Calculated properties

Ga2S2Te (space group #109) was studied in DD-r2SCANH, where its calculated widest gap near the Fermi level equals 3.561 eV and its calculated gap between filled and empty levels equals 3.561 eV.
Ti substituting for V in HfVF6 (space group Fm-3m) (1 in 4) was studied in DFT-HSE06 (remark: doubtful: the run may have ended in a false, metastable or unconverged electronic or spin state), where its calculated widest gap near the Fermi level equals 2.124 eV, its calculated gap between filled and empty levels equals 2.124 eV and its net spin moment of the cell equals 7 μB.
Within DFT-HSE06, Ca2SeTe (space group P4/mmm) is found to have a calculated widest gap near the Fermi level of 2.591 eV and a calculated gap between filled and empty levels of 2.591 eV.
The Ge_As defect (site 3 of 4) in InAl4PAs4 (space group #160) (1 in 16) was studied in DFT-HSE06 (remark: doubtful: the k-mesh, or the interpolation on it, may be too coarse), where its calculated widest gap near the Fermi level equals 1.371 eV, its net spin moment of the cell equals 0.000 μB and its largest spin moment on one atom equals 0.000 μB.
The neutral Te_i defect in Sb6SSe3Te5 (space group #1) (30-atom cell) was studied in HSE06+D3(BJ), where its calculated widest gap near the Fermi level equals 0.622 eV and its calculated gap between filled and empty levels equals 0.622 eV.
KScSeTe (space group R3m) was studied in DFT-r2SCAN, where its calculated widest gap near the Fermi level equals 1.216 eV and its calculated gap between filled and empty levels equals 1.216 eV.
Within SOGGA, a neutral Ca vacancy (site 2 of 3) in Ca5VO6 (space group C2/m) (36-atom cell) (remark: not the ground state) is found to have a calculated widest gap near the Fermi level of 2.219 eV and a calculated gap between filled and empty levels of 0.222 eV.
The S_O defect (site 1 of 2) in Na5InO4 (space group #59) (1 in 16) was studied in DSH+SOC, where its calculated widest gap near the Fermi level equals 4.827 eV and its calculated gap between filled and empty levels equals 4.827 eV.